Task: estimate the r2SCAN result for La2Al2TeSe3 (Pm).
Answer: electron band mass 0.77 m₀

Task: estimate the r2SCAN result for Cd₂InKSe₂Te₂ (Fmm2, no. 42).
Answer: electron band mass 0.14 m₀

Q: What does HSE06 give for Hg₂PbS₃ (Cc, no. 9) (remark: doubtful: it relaxed to a cell whose proportions differ from the given one's by over 8%)?
A: The electron band mass is 0.49 m₀.

Q: What does PBEsol give for magnesium iron hydride (Fm-3m, no. 225) (pressurized to 5 GPa)?
A: The electron band mass is 0.89 m₀.